r2SCAN+rVV10 run on K3Te8ThY3 in R-3m, rhombohedral finished: calculated minimum direct band gap with spin-orbit coupling = 1.32 eV
r2SCAN+rVV10 run on C13H11NO4 in P-1, triclinic finished: energy separation ΔE to the next valence band = 0.12 eV
r²SCAN run on AgBi2O6Ru in R3, rhombohedral finished: largest magnetic moment from the spin density integrated over an atomic sphere = 1.40 μB
r²SCAN run on Sc2N in R-3m finished: absorptive part ε2 of the interband dielectric function averaged from 800 to 2500 nm = 18